Calculated properties

Compound; Space group; System; Functional; Mean atomic volume [Å³/atom]
GeSi5; C2/m, #12; -2% uniaxial strain along [010]; PET-OMAD-S (machine-learned potential); 20.2
CoTaSe2Te2; P-6m2, #187; -; rVV10; 23.5